We ran r2SCAN+rVV10 on L12 LuPd$_3$ (2 2 1) and found that its γ$_{surf}$ is 2.05 J/m².

When Sc$_5$Zr$_5$N$_4$ (0001) [P$\bar{3}$m1, no. 164] is calculated with DFT-PBEsol, the γ$_{surf}$ is 1.65 J/m².